Calculated properties

| Compound | Symmetry | System | Functional | Remark | Result |
|---|---|---|---|---|---|
| monoclinic HfO₂(-111) hydroxylated to 2.3 bridged and 2.3 terminal OH groups/nm² | - | O atom (bonded to S, and to Hf of the surface; one of 2 alike) of intact adsorbed MeSO3H, areal coverage of 0.76 per square nanometer | r2SCAN ΔSCF on r2SCAN+rVV10 geometries | not checked against measurements; at best metastable, as a reacted form is lower | core-level O 1s binding-energy shift (relative to O bonded to S in gaseous MeSO3H) 0.01 eV |
| non-crystalline Ga-Zn oxide of metal composition Ga:Zn = 5:1 | - | Ga atom (bonded to 4 O; 2.77 Å from the defect) at an O vacancy holding one H (charge +1; as H on metal; the missing O was bonded to 3 Ga; nearest metals Ga at 1.8 Å, Ga at 1.8 Å, Ga at 2.0 Å, Zn at 2.9 Å and Ga at 3.0 Å) | r2SCAN meta-GGA | such values missed their lab check; a learned potential made the glass | quadrupole coupling C_Q of ⁷¹Ga -9.0 MHz; field-gradient asymmetry η 0.57 |
| bare (10-10) surface of GaN | - | band of the symmetric N-C stretch of CH3 bonded to N (mixed with the rock of CH3 bonded to N; one mode per cell) at the reacting site after the step SiMe3(NMe2) → SiMe3* + NMe2*, cell area 1.0 nm² | r2SCAN+rVV10 | the product may have lower forms | harmonic wavenumber 970 cm-1; harmonic wavenumber with D in place of H 825 cm-1 |
| clean C54 TiSi₂(001) surface | - | surface Ti atom (bonded to 8 Si, and to F of the adsorbate; level with the adsorbate-free surface's top heavy atom) beside intact adsorbed SiF2, areal coverage of 0.64 per square nanometer | PBEsol ΔSCF on r2SCAN+rVV10 geometries | its lab check passed, but had no case like this; the thin slab distorts; the surface is metastable, as it has a lower form; its calibration, in a metal, may not carry over; a bond of the surface opens | core-level Ti 2p3/2 binding energy (from the Fermi level, calibrated to one measured line) 453.99 eV |
| 3C-SiC | F-43m | P on Si's site next to interstitial H, 3C polytype, charge 0, C3v symmetry | HSE06 at r2SCAN's lattice | the defect has a further local mode, which wasn't calculated | bond length P-H (at the defect) 1.750 Å |
| Si-CH₃-terminated α-cristobalite SiO₂(101) at 4.9 groups nm⁻² | - | etch step (*O)3Si(CH3) + HF(g) + H2O(g) → (*O)3SiF + CH4(g) + H2O(g) (HF replacing CH3, with H2O as the proton's relay), 1.63 nm² surface cell | RPBE//r2SCAN+rVV10 | not checked against measurements | co-adsorption energy of both molecules before reaction (negative if bound) -0.37 eV; reaction energy (from the separated reactants to the separated products) -1.64 eV; reaction energy (from the separated reactants to the adsorbed products, before desorption) -1.53 eV; desorption energy of both gaseous products -0.11 eV |
| amorphous Na2Si2O5 | - | reaction Na-O + NH3 → Na-NH2 + H-O of one molecule with one Na-O bond, at one 2.27 Å bond picked for a low transition state, with the attacked Na bonded to 4 O, and the leaving O to 1 Si and 3 Na at angles of 88°, 120° and 139° to the bond | r2SCAN on r2SCAN+rVV10 geometries | barely checked against measurements; a learned potential made the glass; other bonds change too; probably about 0.2 eV too low, to judge by coupled cluster on molecules; the search is unsure in glasses with a metal; includes a lasting rearrangement of the glass; a higher saddle may lie on the way | transition-state energy (relative to the free gas and the empty glass) 0.59 eV |
| α-Al₂O₃(0001) bearing 15.3 bridging OH per nm² (hydroxylated) | - | reaction O-H* + BEt3 → O-BEt2* + C2H6 (first ligand exchange), 1.37 nm² supercell | HSE06-D3(BJ)//r2SCAN+rVV10 | not checked against measurements; other bonds change too | reaction energy (from the separated reactants to the separated products) -1.30 eV; reaction energy (from the separated reactants to the adsorbed products, before desorption) -1.61 eV; desorption energy of the gaseous product 0.31 eV |